Simulation summary

monoclinic MnIn₂AlSe₆ [C2/c, no. 15] by DFT-HSE06 => calculated least direct gap 0.40 eV